Computed values

formula & symmetry & functional & remark & total magnetic moment per atom [μB/atom] \\
\hline
Pt3Zr3Th2 & Cmcm & DFT-r2SCAN & - & 0.00 \\
AgTe3 & Im-3m & DFT-r2SCAN & - & 0.00 \\
MoNaCsO4 & I-4 & DFT-r2SCAN & - & 0.00 \\
Co2TbGe2 & I4/mmm & DFT-r2SCAN & 4f moments left out & 0.00 \\
BeNa2O2 & P21/c & DFT-r2SCAN & - & 0.00 \\
SnTi3LaSb3 & Fmm2 & DFT-r2SCAN & - & 0.00 \\
Ta2PdS6 & C2/m & r²SCAN+rVV10 & - & 0.00 \\
AlGa2Cu2 & P-3m1 & DFT-r2SCAN & - & 0.00 \\